Simulation summary

- In7AlSb8 [#1], neutral Sb vacancy defect (site 4 of 8), 32-atom cell, from the pure elements: r²SCAN+D4 (remark: doubtful) formation energy 3.0 eV
- Pd2Cu7Al3 [#44]: PBEsol density of states within about 0.4 eV of the Fermi level 0.332 states/eV per atom
- AgAlTe2 [I-42d], P substituting for Ag, 1 in 8: PBEsol substitution energy 2.1 eV
- ZrGaAl2 [#139], neutral Ga antisite on the Al site, 36-atom cell, from the pure elements: r²SCAN+SOC (remark: doubtful: it includes the strain energy of another functional's geometry) formation energy 0.0 eV
- Zr3FeN [Cmcm]: SG4 calculated band gap 0.0 eV
- LaYBi2 [#166]: HSE06 density of states within about 0.2 eV of the Fermi level 0.096 states/eV per atom
- Zn2CdInGa2 [P4mm]: PBEsol density of states within about 0.4 eV of the Fermi level 0.372 states/eV per atom
- (11-20)-oriented MoAs surface [#187], 6.6 Å film: HSE06 density of states within about 0.2 eV of the Fermi level 0.515 states/eV per atom
- (1 0 0)-oriented Ir3Zn7 surface [#12], 20.0 Å film: PBEsol work function 4.9 eV
- (0 1 0)-oriented Ba2Pt2In surface [#15], 9.3 Å film: r2SCAN work function 2.6 eV
- Sr2AuAg3Al4 [#21]: r2SCAN lattice constant a 6.290 Å, lattice constant b 6.311 Å, lattice constant c 10.99 Å
- Ca2NbN3 [#36]: PBEsol shear modulus (Hill average) 39.01 GPa, Young's modulus (Hill average) 102.8 GPa, Poisson's ratio (Hill average) 0.317